First-principles data

At the PBEsol level, MgIr3 [Imm2] (-2.25% biaxial strain in the (001) plane) shows a frequency of the lowest Γ-point optical mode (negative values denote imaginary frequencies) of 124.2 1/cm.

According to HSE06, Cd₂HgBe₂Te₅ [R3m, #160] has a calculated band-gap energy of 1.47 eV.